DFT results

At the vdW-DF-cx level, KAlZr2O6 in Pmmm (remark: doubtful: it includes the strain energy of another functional's geometry) shows a formation energy of -3.0 eV per atom.